Simulation summary

Ag substituting for Rh at the Σ5 (310)[001] symmetric tilt grain boundary in RhAl with the CsCl structure, solute coverage of one atom per 0.84 nm²
functional: RPBE
remark: not checked against measurements
segregation energy from a substitutional site in bulk RhAl (negative if bound) (most stable site): -1.30 eV